| Formula | Symmetry | Method | Square root of the mean-square Fermi velocity [×10⁶ m/s] | Logarithmic moment ωln of the Eliashberg function [meV] | ħω̄_2 [meV] | EPC constant λ × second moment of the phonon energy ⟨ω²⟩ [meV²] | Median phonon energy weighted by α²F(ω)/ω [meV] | Maximum phonon energy [meV] |
|---|---|---|---|---|---|---|---|---|
| hexagonal Ta2N | P-31m, trigonal | r2SCAN | 0.53 | 16 | 24 | 240 | 15 | 78 |
| Ba2Ga7Sn | P-4m2, tetragonal | r2SCAN | 1.00 | 12 | 14 | 78 | 12 | 25 |
| LaIr2 | Fd-3m | PBEsol + spin-orbit coupling | 0.24 | 11 | 12 | 72 | 10 | 25 |
| TaPt2 | Cmcm, orthorhombic | r2SCAN | 0.58 | 9.6 | 12 | 58 | 10 | 25 |
| Y2Sn5 | Pmmn, orthorhombic | r2SCAN | 0.72 | 12 | 14 | 78 | 13 | 23 |
| WGe2 | I4/mmm, tetragonal | PBEsol + spin-orbit coupling | 0.42 | 17 | 19 | 140 | 16 | 34 |
| Ca4PtZn3 | Pmm2, orthorhombic | PBEsol + spin-orbit coupling | 0.42 | 11 | 14 | 71 | 12 | 26 |
| SrZnBi2 | I4/mmm, tetragonal | PBEsol + spin-orbit coupling | 0.35 | 6.3 | 8.5 | 29 | 6.9 | 19 |
| SrYPt2As2 | P6_3/mmc, hexagonal | r2SCAN | 0.65 | 11 | 13 | 74 | 9.8 | 30 |
| Pt3Sn4 | R-3m, rhombohedral | PBEsol + spin-orbit coupling | 0.86 | 8.2 | 11 | 55 | 7.5 | 24 |
| LaPtGa6 | P4/mmm, tetragonal | r2SCAN | 0.77 | 12 | 15 | 100 | 12 | 33 |
| TmCoSi2 | Cmcm, orthorhombic | r2SCAN | 0.58 | 19 | 26 | 300 | 17 | 56 |
| Sr3Mg3In8 | Immm, orthorhombic | r2SCAN | 0.65 | 9.6 | 13 | 61 | 9.5 | 28 |
| YRh2GeSi | I4mm, tetragonal | r2SCAN | 0.47 | 20 | 26 | 240 | 18 | 49 |
| Y3PdPt2In3 | P-62m | PBEsol + spin-orbit coupling | 0.39 | 12 | 14 | 85 | 13 | 25 |
| ScOsGe | P-62m, hexagonal | PBEsol + spin-orbit coupling | 0.34 | 17 | 21 | 160 | 16 | 42 |